DFT results

Formula  System  Method  Remark  Result
reaction Ni(iPr-amd)2(g) + AlI3(g) → NiAl(s) + HiPr-amd(g) + CH3CHCH2(g) + 2/3 CH3CCH(g) + CH3CN(g) + HCN(g) + 5/3 H2(g) + 3/2 I2(g)  HiPr-amd: N,N'-diisopropylacetamidine, iPr-amd: N,N'-diisopropylacetamidinate  r2SCAN+rVV10//rev-vdW-DF2  this method missed its lab check, putting depositions too far uphill  ΔE$_{elec}$ of reaction 6.53 eV; Gibbs free energy of reaction at 200 °C and 1 bar partial pressure of each gas 1.47 eV; Gibbs free energy of reaction at 300 °C and 1 bar partial pressure of each gas 0.56 eV; Gibbs free energy of reaction at 400 °C and 1 bar partial pressure of each gas -0.35 eV
amorphous Ga-Zn oxide (Ga:Zn = 1:1)  Zn atom (bonded to 4 O; 3.97 Å from the defect) at an O vacancy (charge 0; the missing O was bonded to 1 Ga and 2 Zn; nearest metals Ga at 1.5 Å, Zn at 1.6 Å, Zn at 1.7 Å, Zn at 3.5 Å and Zn at 3.6 Å)  r²SCAN  such values missed their lab check; a learned potential made the glass  ⁶⁷Zn quadrupolar coupling constant C_Q -16.5 MHz; electric-field-gradient (EFG) asymmetry η 0.78